DFT results

Crystal; Space group; System; Functional; Minimum principal value of the onsite force-constant tensor Φ_ii of the iron atom [eV/Å²]; on-site IFC of Fe (intermediate axis) [eV/Å²]; Fe self-force constant along the stiffest principal axis [eV/Å²]
β-Ga2O3; C2/m; gallium-site iron (Fe_{Ga}), octahedral Ga site, charge +1, 2 unpaired electrons; DFT (r2SCAN); 25.9; 28.9; 31.0